Computed values

At the r2SCAN+rVV10 level, tetragonal Cs₂PaTeI₅ (space group I4mm) shows a Pa–Te nearest-neighbor distance of 2.80 Å, a Pa–I nearest-neighbor distance of 2.99 Å and a Cs–Te nearest-neighbor distance of 4.13 Å.
At the r2SCAN+rVV10 level, tetragonal Sr₇Sb₃N₂ (space group I4/mmm) shows a Sr–N nearest-neighbor distance of 2.55 Å and a Sr–Sb nearest-neighbor distance of 3.36 Å.
According to r2SCAN+U+rVV10, MnUI6 (space group P-31m) has a Mn–I nearest-neighbor distance of 2.92 Å and a U–I nearest-neighbor distance of 3.01 Å.
At the DFT (r2SCAN) level, monoclinic K₈Pd₃H₈ (space group C2/m) shows a Pd–H nearest-neighbor distance of 1.68 Å and a K–H nearest-neighbor distance of 2.73 Å.
According to DFT (r2SCAN), orthorhombic Hf₄Ru₃Pd (space group Pmmm) has a Hf–Ru nearest-neighbor distance of 2.77 Å and a Hf–Pd nearest-neighbor distance of 2.82 Å.
At the DFT (r2SCAN) level, orthorhombic BaAuIn₂Sn (space group Imm2) shows an Au–In nearest-neighbor distance of 2.72 Å, an Au–Sn nearest-neighbor distance of 2.80 Å and a Ba–In nearest-neighbor distance of 3.65 Å.
At the DFT (r2SCAN) level, cubic manganese mononitride (space group F4̄3m) shows a Mn–N nearest-neighbor distance of 1.92 Å.
At the DFT (r2SCAN) level, monoclinic lanthanum oxyorthosilicate (space group C2/c) shows a Si–O nearest-neighbor distance of 1.62 Å and a La–O nearest-neighbor distance of 2.34 Å.